| compound | space group | case | method | result |
|---|---|---|---|---|
| CuGaS2 | F-43m, No. 216 | - | r2SCAN meta-GGA | E_form -0.61 eV per atom |
| Ag2InSbSe4 | Cmme, No. 67 | - | r2SCAN meta-GGA | DOS within ~0.4 eV of EF 0.212 states/eV per atom; energy relative to the I-4m2 ordering -2.872 meV per atom |
| Ti7Mo6 | R-3m, No. 166 | (0001) in-plane biaxial strain of +0.75% | DFT (PBEsol) | cell volume per atom 16.4 Å³/atom |
| GeCl2F | I4/mmm, No. 139 | - | evGW@r2SCAN | theoretical minimum direct energy gap 4.572 eV |
| Al3Ga4N4P3 | Imm2 | - | BEEF-vdW | theoretical minimum direct energy gap 0.226 eV |
| HfCoSi | Pnma, No. 62 | (001) in-plane biaxial strain of -1.2% | PET-OMat-S (machine-learned potential) | cell volume per atom 14.3 Å³/atom |
| LaYScAlO6 | R3, No. 146 | under uniaxial strain of -1.5% in the [11-20] direction, other dimensions fixed | DFT-LDA | theoretical minimum direct energy gap 4.314 eV |
| Cd2Zn2S3Te | R3m, No. 160 | - | SevenNet-l3i5 (machine-learned potential) | cell volume per atom 25.2 Å³/atom |
| RbInBiH | P3m1 | on the lattice of RbGaBiH | r2SCAN meta-GGA | theoretical minimum direct energy gap 0.644 eV |
| Cs2ZnSi | Cmcm, No. 63 | (001) in-plane biaxial strain of -2% | HSE06 hybrid DFT | longest Cs–neighbour distance in the first coordination sphere 4.354 Å; perpendicular strain ε⊥ along the (001) normal 1.840 % |
| Heusler MnNi2Sb | Fm-3m | - | LDA (VWN) | theoretical band gap Eg 0.00 eV |
| RuAlO3 | R-3, No. 148 | - | r2SCAN meta-GGA | DOS within ~0.2 eV of EF 0.306 states/eV per atom; spin polarisation of the electronic states near the Fermi level -100 %; largest atomic spin magnetic moment 0.879 μ_B |